DFT results

- HgB4O7 (space group Cmcm): SevenNet-0 (machine-learned potential) incompressibility 187 GPa
- rhombohedral indium gallium aluminum phosphide InGa$_{2}$Al$_{3}$P$_{6}$ (space group R3): PET-MAD-S 1.6+D3(BJ) (machine-learned potential) incompressibility 80 GPa
- HfPdCu (space group I4mm): PET-OMat-S (machine-learned potential) incompressibility 148 GPa
- RuAl2 (space group Fm-3m), on the lattice of PtAl2: DFT-LDA incompressibility 108 GPa
- tetragonal intermetallic VZrInAl (space group P4mm): PET-OMAD-S (machine-learned potential) incompressibility 115 GPa
- VPd2Au (space group P4/mmm): SevenNet-0 (machine-learned potential) incompressibility 177 GPa
- B2 PdCu: DFT-LDA incompressibility 205 GPa
- hexagonal intermetallic Sr$_{2}$In (space group P$\bar{6}$2m): HSE12 incompressibility 22 GPa
- LaPt (space group P63/mmc): WC incompressibility 92 GPa
- monoclinic intermetallic Cu$_{8}$Al$_{3}$ (space group C2/m): SevenNet-0 (machine-learned potential) incompressibility 128 GPa
- Fe3GaCd2 (space group P4/mmm): MACE-MPA-0 (machine-learned potential) incompressibility 117 GPa
- α-magnesium dichloride: optB88-vdW incompressibility 25 GPa
- trigonal Pb$_{3}$Sn$_{3}$S$_{2}$Se$_{4}$ (space group P$\bar{3}$m1): r2SCAN meta-GGA incompressibility 54 GPa
- rhombohedral intermetallic Mg$_{3}$PtPd$_{8}$ (space group R$\bar{3}$m): PET-OMAD-S (machine-learned potential) incompressibility 144 GPa
- tetragonal calcium molybdenum manganese phosphide CaMoMnP$_{2}$ (space group I$\bar{4}$m2): PET-OMat-S (machine-learned potential) incompressibility 51 GPa
- Ti3CoBi (space group P21/m): PET-OMat-S (machine-learned potential) incompressibility 89 GPa